When the band of the bend of OH bonded to Al and Si (one mode per cell) at the reacting site before the step Al-O-H* + Hf(NMe2)4 → Al-O-Hf(NMe2)3* + HNMe2 (earlier: AlMe3 monomer binds at O-H and loses Me as CH4, then H2O replaces the grafted group's Me with OH, releasing CH4 (twice)) on α-cristobalite SiO<sub>2</sub>(101) surface with 4.9 single silanol groups per nm² (1.6 nm² surface cell) is calculated with GGA-PBEsol (remark: not checked against measurements; rough, from few k-points), the infrared intensity (per cell, summed over both in-plane directions) is 97 km/mol.